formula  symmetry  theory  result
InAl5N4As2  R3  rev-vdW-DF2  calculated electronic band gap 0.6 eV
orthorhombic N3 Nb1 Ti2  Immm  PBEsol+DMFT  largest persistent d-electron local moment in the paramagnet 0.078 μB; max. instantaneous d moment 1.596 μB; ratio of the quasiparticle effective mass to the band mass 1.158